First-principles data

Within MACE-MPA-0 (machine-learned potential), Np2Pt2Sn (P4/mbm) is found to have a formation energy of -0.51 eV per atom.
Within DFT-HSE06, ZrCu2Pb (#194) (remark: doubtful: it includes the strain energy of another functional's geometry) is found to have a formation energy of -0.13 eV per atom.
Within DFT-r2SCAN, Ni4Mo3WS16 (#5) is found to have a formation energy of -0.43 eV per atom.
CrMn2Cu (#225) was studied in MS-B86bl (remark: doubtful), where its formation energy equals 0.03 eV per atom.
BaPb2 (#191) was studied in DFT-HSE06 (remark: doubtful: it includes the strain energy of another functional's geometry), where its formation energy equals -0.47 eV per atom.
La4AgAuGa4 (Cm) was studied in PET-OMAD-S (machine-learned potential), where its formation energy equals -0.67 eV per atom.
Pt4Si5 (#139) was studied in DFT-PBEsol, where its formation energy equals -0.11 eV per atom.
Within DFT-PBEsol, MnRu4CuGa2 (#123) is found to have a formation energy of -0.08 eV per atom.
Within DFT-HSE06, LaFe2C2 (#139) is found to have a formation energy of 0.32 eV per atom.
Within LAK, TiPtIn (#194) is found to have a formation energy of -0.60 eV per atom.
Within RPA@r2SCAN, CaBiPO6 (#149) is found to have a formation energy of -1.91 eV per atom.
Within MACE-MPA-0 (machine-learned potential), OsNi12Ga3 (P4/mmm) is found to have a formation energy of -0.19 eV per atom.